Calculated properties

Within DFT (r2SCAN), Te substituting for Br in Cs2AgBiBr6 (I4/mmm) (1 in 18) is found to have a substitution energy E_sub of 2.5 eV.

Mn substituting for vanadium (12-fold site) in V3Mo3B4 (C2) (1 in 9) was studied in DFT (r2SCAN) (remark: doubtful), where its substitution energy E_sub equals 0.6 eV.

In substituting for Y (site 1 of 2) in Y6SiS5 (C2/m) (1 in 18) was studied in DFT (r2SCAN), where its substitution energy E_sub equals 3.4 eV.

Within PET-MAD-S 1.6 (machine-learned potential), Sb substituting for Zr in Tl2ZrS3 (P21/m) (1 in 4) (remark: doubtful: it includes the strain energy of another functional's geometry) is found to have a substitution energy E_sub of 5.0 eV.